First-principles data

* Ga2S2Te (I41md): DFT (LDA) median optical transition energy E_med 4.898 eV